DFT results

the gas-phase ligand exchange HfH2F2 + AlH3 → HfH3F + AlH2F was studied in ωB97X-D3(BJ), where its r(Hf–F) of the reacting bond in the first reactant equals 1.89 Å, its BO_Mayer(Hf–F) of the reacting bond in reactant 1 equals 1.01, its net charge on the Hf atom in reactant 1 by Hirshfeld partitioning equals 0.87 e, its length of the reacting Al–H bond in the second reactant equals 1.59 Å, its Mayer bond order of the reacting Al-H bond in the second reactant equals 0.95 and its aluminum partial charge in reactant 2 (Hirshfeld scheme) equals 0.49 e.